With DFT-r2SCAN, we obtain for BCuSSe in I212121, no. 24 a mean electronic relative permittivity of 8.353 and a long-wavelength refractive index (mean over directions) of 2.890. Calculations on Ca3Mg3N4 in C2, no. 5 with DFT-r2SCAN (remark: doubtful) yield a mean electronic relative permittivity of 6.086 and a long-wavelength refractive index (mean over directions) of 2.467. With DFT-r2SCAN, we obtain for Al3As4GaO4Zn4 in P1, no. 1 (remark: doubtful) a mean electronic relative permittivity of 7.714 and a long-wavelength refractive index (mean over directions) of 2.777. With DFT-r2SCAN, we obtain for AgCs5I4 in I4/mmm, no. 139 (remark: doubtful: differences from other cells or methods may come from unequal k-meshes, smearings or other settings) a mean electronic relative permittivity of 2.956.